Computed values

Ga$_{2}$BaH$_{2}$ in P$\bar{3}$m1 | GGA-PBEsol | enthalpy of formation: -0.5 eV/atom
inverse perovskite PbBa$_{3}$O in Pm$\bar{3}$m | SevenNet-l3i5 (machine-learned potential) | polycrystalline shear modulus in the Voigt-Reuss-Hill approximation: 15.73 GPa | VRH Young's modulus: 41.46 GPa | second-order elastic constant C$_{11}$: 56.86 GPa | second-order elastic constant C$_{12}$: 28.48 GPa | second-order elastic constant C$_{44}$: 16.85 GPa | Poisson's ratio ν$_{H}$ in the Hill approximation: 0.318
Sn$_{2}$AsI in Pmc2$_{1}$, -1.6% [001] uniaxial strain | rev-vdW-DF2 | average volume per atom: 31 A^3/atom
cubic PbTiO3 in Pm-3m | RPBE | orientationally averaged effective hole mass (harmonic average): 0.466 m0
Al$_{4}$YLa in F$\bar{4}$3m | rev-vdW-DF2 | DOS near E$_{F}$ (about ±0.2 eV): 0.660 states/eV per atom
Al$_{2}$Ga$_{3}$As$_{4}$Sb in R3m, (0001) biaxial strain, ε = +0.8% | LDA | average volume per atom: 24 A^3/atom
InScAl2N4 in Pmm2 | GGA-PBE | ρ: 4.615 g/cm3 | average nearest-neighbor distance: 1.977 Å | a: 3.460 Å | unit-cell parameter b: 4.527 Å | c-axis length: 6.196 Å | average nearest-neighbor distance at the 3-coordinate Sc site: 2.139 Å
cerium tritelluride (CeTe$_{3}$), sheet | WC | theoretical band gap: 0.0 eV
Zn$_{4}$MgS$_{5}$ in R3m | mBJ | theoretical band gap: 4.0 eV
WFe2B4 in Immm | PET-OMat-S (machine-learned potential) | average volume per atom: 8 A^3/atom
PdCo$_{2}$RuSi$_{8}$ in P2/m | MACE-MPA-0 (machine-learned potential) | polycrystalline shear modulus in the Voigt-Reuss-Hill approximation: 35.57 GPa | VRH Young's modulus: 99.62 GPa | Poisson's ratio ν$_{H}$ in the Hill approximation: 0.400 | polycrystalline P-wave velocity: 6.333 km s⁻¹ | v$_{t}$ (polycrystal): 2.582 km s⁻¹ | θ$_{D}$^el: 358.8 K
cubic lead hafnium oxide in Pm$\bar{3}$m, starting symmetry: Pmmm | SevenNet-l3i5 (machine-learned potential) | bulk modulus K: 166 GPa [measured: PbHfO3 (orthorhombic perovskite, Pbam): bulk modulus 142 GPa]
WRu2Al in Fm-3m | GGA-PBEsol | DOS near E$_{F}$ (about ±0.2 eV): 0.978 states/eV per atom | average Fermi velocity: 2.589 10⁵ m/s
NbFe$_{3}$Li$_{3}$O$_{8}$ in R$\bar{3}$m, -1.5% [0001] uniaxial strain | GGA-PBE | theoretical band gap: 0.0 eV
Cu$_{3}$TaTi$_{2}$ in P3m1 | GGA-PBEsol | average volume per atom: 14 A^3/atom
AgAl4 in P-6m2, -2% biaxial strain in the (11-20) plane | GGA-PBEsol | a: 2.858 Å | c-axis length: 22.24 Å | ρ: 4.469 g/cm3 | average nearest-neighbor distance: 2.760 Å | smallest first-neighbour distance of silver: 2.729 Å | largest Ag–ligand distance in the first coordination shell: 2.945 Å